Simulation summary

AgPdLi2 in Fm-3m, #225 / PET-MAD-S 1.6 (machine-learned potential) / minimum optical phonon frequency ω_min at the Γ point (imaginary modes negative): 115.5 1/cm
PtGeSb2Te5 in P3m1, #156, under biaxial strain of -0.75% in the (0001) plane / rev-vdW-DF2 / lattice strain perpendicular to the (0001) planes: 0.999 %
lanthanum hexaboride in Pm-3m, #221, same cell size and shape as SrB6 / PBE / theoretical VBM–CBM gap: 0.0 eV
ordered Ta0.5Nb0.5N in Imm2, #44 / MACE-MPA-0 (machine-learned potential) / E_f: -1.1 eV/atom